First-principles data

At the r²SCAN+SOC level, MnZr₂N₃ (space group Immm, orthorhombic) shows a μ_orb of Mn (spins ∥ a) of -0.003 Bohr magnetons and an orbital magnetic moment of manganese with spins along [0 1 −4] of 0.015 Bohr magnetons. At the r²SCAN+SOC level, TiCoPt (space group Cmcm, orthorhombic) shows a μ_orb of Ti (spins ∥ b) of -0.029 Bohr magnetons, a μ_orb of Pt (spins ∥ b) of 0.025 Bohr magnetons, a μ_orb of Ti (spins ∥ a) of 0.002 Bohr magnetons and a μ_orb of Co (spins ∥ a) of 0.051 Bohr magnetons. According to r²SCAN+SOC, La2Ni9Sb (space group Cmmm) has a μ_orb of La (spins ∥ b) of -0.004 Bohr magnetons and a mL(La) with spins along the c direction of -0.002 Bohr magnetons. At the r²SCAN+SOC level, Fe₂CoAlC (space group P4/mmm, tetragonal) shows an iron orbital moment m_orb for the [1 1 −0.35] spin direction of 0.050 Bohr magnetons, a cobalt orbital moment m_orb for the [1 1 −0.35] spin direction of 0.057 Bohr magnetons, an iron orbital moment m_orb for the [0.17 0.17 1] spin direction of 0.033 Bohr magnetons and a cobalt orbital moment m_orb for the [0.17 0.17 1] spin direction of 0.067 Bohr magnetons. According to r²SCAN+SOC, Mn₂FeSn (space group Imm2, orthorhombic) has a μ_orb of Fe (spins ∥ b) of 0.061 Bohr magnetons and a μ_orb of Fe (spins ∥ a) of 0.058 Bohr magnetons. At the r²SCAN+SOC level, Nb₃Mn₂Fe (space group P4/mmm, tetragonal) shows a μ_orb of Fe (spins ∥ a) of 0.034 Bohr magnetons. According to r²SCAN+SOC, BaMnRhAs2 (space group I-4m2) has a manganese orbital moment m_orb for the [−0.30 0 1] spin direction of 0.009 Bohr magnetons, an arsenic orbital moment m_orb for the [−0.30 0 1] spin direction of 0.002 Bohr magnetons, a μ_orb of Mn (spins ∥ b) of 0.020 Bohr magnetons and a μ_orb of As (spins ∥ b) of 0.006 Bohr magnetons. At the r²SCAN+SOC level, rhombohedral double perovskite Sr₂CrOsO₆ shows a mL(Os) with spins along the c direction of -0.090 Bohr magnetons and a μ_orb of Os (spins ∥ a) of -0.084 Bohr magnetons. According to r²SCAN+SOC, Fe₂Rh₄Ir₃ (space group C2/m, monoclinic) has an iron orbital moment m_orb for the [0.56 0 1] spin direction of 0.084 Bohr magnetons and a μ_orb of Fe (spins ∥ b) of 0.078 Bohr magnetons. According to r²SCAN+SOC, Ni₃IrCu₂ (space group Fddd, orthorhombic) has a mL(Ir) with spins along the c direction of 0.126 Bohr magnetons and a μ_orb of Ir (spins ∥ b) of 0.124 Bohr magnetons. At the r²SCAN+SOC level, TaFePd₆ (space group P4/mmm, tetragonal) shows a mL(Fe) with spins along the c direction of 0.066 Bohr magnetons and a μ_orb of Fe (spins ∥ a) of 0.073 Bohr magnetons. According to r²SCAN+SOC, HfMn2Ga4 (space group I4/mmm) has a mL(Mn) with spins along the c direction of 0.031 Bohr magnetons, a mL(Ga) with spins along the c direction of -0.001 Bohr magnetons, an orbital magnetic moment of manganese with spins along [1 −1 0] of 0.025 Bohr magnetons and an orbital magnetic moment of gallium with spins along [1 −1 0] of -0.004 Bohr magnetons. According to r²SCAN+SOC, ScCoP (space group Pnma, orthorhombic) has a μ_orb of Sc (spins ∥ a) of -0.008 Bohr magnetons, a μ_orb of Sc (spins ∥ b) of -0.009 Bohr magnetons and a μ_orb of Co (spins ∥ b) of 0.046 Bohr magnetons. At the r²SCAN+SOC level, K₂PbMnBr₆ (space group R-3, rhombohedral) shows a manganese orbital moment m_orb for the [1 −0.61 −0.20] spin direction of 0.014 Bohr magnetons and a manganese orbital moment m_orb for the [1 0.83 0.34] spin direction of 0.014 Bohr magnetons. According to r²SCAN+SOC, MnCo₅ (space group P-62m, hexagonal) has a mL(Mn) with spins along the c direction of 0.019 Bohr magnetons and a μ_orb of Mn (spins ∥ a) of 0.019 Bohr magnetons. At the r²SCAN+SOC level, MgFeGe₂ (space group Cmcm, orthorhombic) shows a μ_orb of Fe (spins ∥ a) of 0.048 Bohr magnetons and a μ_orb of Fe (spins ∥ b) of 0.040 Bohr magnetons. At the r²SCAN+SOC level, AcCoIrO₆ (space group P312, trigonal) shows a mL(Ir) with spins along the c direction of -0.011 Bohr magnetons, a mL(O) with spins along the c direction of 0.016 Bohr magnetons, an orbital magnetic moment of cobalt with spins along [1 −1 0] of 0.015 Bohr magnetons, an orbital magnetic moment of iridium with spins along [1 −1 0] of 0.027 Bohr magnetons and an orbital magnetic moment of oxygen with spins along [1 −1 0] of 0.011 Bohr magnetons. At the r²SCAN+SOC level, HfTiI6 (space group C2/m) shows a titanium orbital moment m_orb for the [0.03 0 1] spin direction of -0.017 Bohr magnetons. According to r²SCAN+SOC, Ca₂FeAsO₆ (space group P4mm, tetragonal) has a mL(Fe) with spins along the c direction of 0.014 Bohr magnetons and a μ_orb of Fe (spins ∥ a) of 0.017 Bohr magnetons. According to r²SCAN+SOC, AgMnOSe (space group P4/nmm, tetragonal) has a mL(Mn) with spins along the c direction of -0.012 Bohr magnetons, a mL(Se) with spins along the c direction of 0.017 Bohr magnetons, a μ_orb of Mn (spins ∥ a) of 0.005 Bohr magnetons and a μ_orb of Se (spins ∥ a) of 0.010 Bohr magnetons. At the r²SCAN+SOC level, Sr₃FeN₃ (space group P6₃/m, hexagonal) shows a mL(N) with spins along the c direction of 0.003 Bohr magnetons, a μ_orb of Fe (spins ∥ a) of 0.025 Bohr magnetons and a μ_orb of N (spins ∥ a) of 0.001 Bohr magnetons. According to r²SCAN+SOC, MoNi₃Rh₃ (space group P6₃/m, hexagonal) has a mL(Mo) with spins along the c direction of 0.005 Bohr magnetons. At the r²SCAN+SOC level, FeAsO4 (space group I-4) shows a mL(Fe) with spins along the c direction of 0.013 Bohr magnetons and a μ_orb of Fe (spins ∥ a) of 0.014 Bohr magnetons. According to r²SCAN+SOC, Fr₃Mn₂Br₇ (space group I4/mmm, tetragonal) has a mL(Mn) with spins along the c direction of 0.013 Bohr magnetons and an orbital magnetic moment of manganese with spins along [1 −1 0] of 0.014 Bohr magnetons.